Calculated properties

formula, space group, functional, remark, total magnetic moment per atom [μB/atom]
hexagonal SmMgTl, "P6̄2m, no. 189", r2SCAN+rVV10, 4f moments left out, 0.00
tetragonal Mo₃B₂, "P4/mbm, no. 127", r2SCAN meta-GGA, -, 0.00
orthorhombic Cu₂SnTeS₂, "Cmc2₁, no. 36", r2SCAN meta-GGA, -, 0.00
RuIn2, Fddd, r2SCAN meta-GGA, -, 0.00
tetragonal SrPb₂SnTe₄, "P4/mmm, no. 123", r2SCAN meta-GGA, -, 0.00
2H-GaP, -, r2SCAN+rVV10, -, 0.00
monoclinic CrP₄, "C2/c, no. 15", r2SCAN meta-GGA, -, 0.00
tetragonal Ca₃SnSe₄, "P4/mmm, no. 123", r2SCAN+rVV10, -, 0.00
tetragonal Au₂RhSn, "P4/mmm, no. 123", r2SCAN meta-GGA, -, 0.00
Co3Ru, P-6m2, r2SCAN meta-GGA, -, 0.00
tetragonal PbZrO₄, "I4₁/a, no. 88", r2SCANh, -, 0.00
rock-salt HfN, Fm-3m, r2SCAN meta-GGA, -, 0.00
orthorhombic Ba₂MgTe₃, "Pnma, no. 62", SCAN, -, 0.00
wolframite-type NiWO₄, -, r2SCAN+U+rVV10, -, 0.00
cubic Li₂AgBi, "F4̄3m, no. 216", r2SCAN+rVV10, -, 0.00
trigonal TmCoBr, "P3̄m1, no. 164", r2SCAN+rVV10, 4f moments left out; the magnetic order is undecided, 0.36